DFT results

When FeCo7 (space group Fm-3m) is calculated with r²SCAN, the imaginary part of the interband dielectric function averaged over 800–2500 nm is 29.9, the ⟨σ_abs⟩/V over the 700–1350 nm band for a small sphere in H₂O is 4.2 μm² per μm³ and the ⟨σ_abs⟩/V over the 400–700 nm band for a small sphere in H₂O is 15.2 μm² per μm³.
We ran r²SCAN on TiTa4Nb4 (space group No. 139) and found that its shear modulus is 43 GPa and its modulus of elasticity in tension is 120 GPa.
We ran r2SCAN, from the optical spectrum on SmPdSn (space group No. 62) and found that its plasma frequency of the conduction electrons is 3.51 eV.
We ran r²SCAN on Pr6MoO12 (space group No. 148) and found that its density is 6.35 g/cc and its energy above the lowest-energy combination of other phases is 14 meV/atom.
We ran r2SCAN0 on YSnF7 (space group P21) (remark: without LO-TO splitting) and found that its highest Γ-point phonon frequency is 662 cm^-1.
We ran r²SCAN on Hf6Fe16Si7 (space group No. 225) and found that its volume per atom is 13 Å³ per atom.
When the (103) surface of PrMo2Si2C (space group P4/mmm) is calculated with r²SCAN, the surface formation energy is 1.8 J m-2.
We ran r²SCAN on the (01-15) Sr2Mg2Cd15 surface (space group No. 166) and found that its surface formation energy is 0.7 J m-2.
We ran r²SCAN on the (20-1) Ni2CuB surface (space group No. 12) (spin-restricted) and found that its surface formation energy is 2.1 J m-2.
We ran r2SCAN+rVV10 on Cu2ZnSiSe4 (space group Pmn21) and found that its shear modulus is 31 GPa and its modulus of elasticity in tension is 82 GPa.
When CaPbTi2O6 (space group No. 38) is calculated with MPB, on r2SCAN with the gap of HSE06, the shortest anomalous-dispersion wavelength λ_min of a waveguide is 597 nm.
When Zr4TaN4 (space group I4/m) is calculated with r2SCAN+rVV10, the formation energy from the elements is -1.7 eV atom⁻¹.
We ran r2SCANh on Hf2TiO6 (space group Pbcn) and found that its net magnetization is 0.0 μB/atom.
We ran HSE06 on hexagonal YGaO3 (space group No. 185) and found that its HSE06 lattice thermal conductivity along the most conductive direction at room temperature is 13.48 W m⁻¹ K⁻¹.
We ran r²SCAN on Sc3Ir3GaGe2 (space group No. 189) and found that its density is 10.44 g/cc, its energy above the lowest-energy combination of other phases is -23 meV/atom, its cohesive energy E_c is 5.92 eV atom⁻¹ and its total DOS at the Fermi energy is 0.33 per eV per atom.
When Ba5Ga5Bi (space group No. 187) is calculated with r²SCAN, the volume per atom is 31 Å³ per atom.
We ran r²SCAN on beta1-Mg3In and found that its net magnetization is 0.0 μB/atom.
We ran HSE06 on BaCaSi (space group No. 62) and found that its computed minimum direct band gap is 0.57 eV and its computed band-gap energy (incl. SOC) is 0.58 eV.
We ran r2SCAN+rVV10 on Pd7Te (space group No. 225) and found that its volume per atom is 15 Å³ per atom.
We ran r²SCAN on the (103) surface of chalcopyrite CdGeP2 (space group I-42d) and found that its surface formation energy is 0.8 J m-2.
When ordered CdSe0.5S0.5 (space group No. 156) is calculated with HSE06, the computed bandgap energy is 1.7 eV.
When the (103) SmZnAsO surface (space group No. 129) is calculated with r²SCAN (remark: may be polar), the surface formation energy is 0.9 J m-2.
When Bi2ZnB2O7 (space group No. 32) is calculated with HSE06, the formation energy from the elements is -1.8 eV atom⁻¹.
We ran r2SCAN+rVV10 on the (111) LaSnBi surface (space group No. 63) and found that its electron work function is 3.8 eV.